First-principles data

conversion of [Si(OH)4] to [Si(C2H4NO2)(OH)3] in water with uptake of C2H5NO2 and release of H2O, ligand, in any protonation state: glycinate | ωB97M-V/SMD//B3LYP-D4 with no outer waters (remark: not checked against measurements, and ωB97M-V/SMD's mean absolute error on binding constants is 8.1 log units) | log_10 K (25 °C): -4.8 | standard reaction free energy ΔG° at 25 °C: 27.5 kJ mol⁻¹